First-principles data

Compound & Symmetry & Case & Functional & Remark & Result \\
\hline
ordered In0.8Al0.2Sb & I-4 & neutral interstitial indium (In_i), cell size N_atoms = 40 & r2SCAN & - & largest displacement of a host atom 0.236 angstrom \\
intermetallic CoAg2CuSn4 & P2/m & neutral cobalt antisite on the tin site (CoSn) (6-fold site), cell size N_atoms = 32 & PBEsol & - & near-Fermi-level density of states (DOS, window half-width ≈ 0.4 eV) 0.582 states/eV per atom; spin polarization around the Fermi energy -12.40 %; net spin magnetization integrated over the cell 2.539 Bohr magnetons; largest on-site spin moment 1.701 Bohr magnetons \\
Pt2AuTe3 (platinum gold telluride) & P-3m1 & - & PBEsol & - & C33 101.2 GPa; C44 25.16 GPa; Poisson's ratio ν_H in the Hill approximation 0.362; longitudinal wave speed c_L in a polycrystal 3.085 km s⁻¹; polycrystalline shear wave velocity 1.433 km s⁻¹; Debye temperature from elastic wave velocities 169.7 K \\
Hf2S4Se2Zr & Cm & - & MGGAC & doubtful & CBM effective mass 0.63 m_0 \\
Y5PtTe4 (yttrium platinum telluride) & I4/mmm & (110) face, 8.9 Å thick layer & PBEsol & - & workfunction 3.17 eV \\
Sc6WSi7 (scandium tungsten silicide) & C2/c & dopants far apart & PBEsol & - & pair interaction energy E_int (negative values indicate attraction) -0.148 eV \\
TiVC2 (titanium vanadium carbide) & - & (11-20)-oriented film, with a thickness of about 7 Å, orientation given in the ordered crystal's own axes & r2SCAN & - & near-Fermi-level density of states (DOS, window half-width ≈ 0.2 eV) 0.381 states/eV per atom; spin polarization around the Fermi energy 53.18 %; largest on-site spin moment 0.982 Bohr magnetons \\
Cs2KRbSe4Te2 & Cm & - & r2SCANh & doubtful: it includes the strain energy of another functional's geometry & formation energy referenced to the Cm phases of Cs2KRbTe6 and Cs2KRbSe6 -53.03 meV per atom \\
intermetallic InBi & P63mc & tellurium replacing bismuth (TeBi), 1-in-18 replacement & PBEsol & - & substitution energy E_sub -0.30 eV \\
LiCdBO3 & P-1 & (001) surface, 11.0 Å film & r2SCAN & - & ionization potential 6.18 eV \\
CoPtNi3 & R3m & (11-20) surface, 7.7 Å film & HSEsol & doubtful: it includes the strain energy of another functional's geometry & surface energy per unit area 2.02 J m-2 \\
ordered Sn0.6Ge0.4Se2 & P-3m1 & lead replacing tin (PbSn) (site 2 of 2), 1-in-9 replacement & LDA & doubtful: it includes the strain energy of another functional's geometry & substitution energy E_sub 0.80 eV \\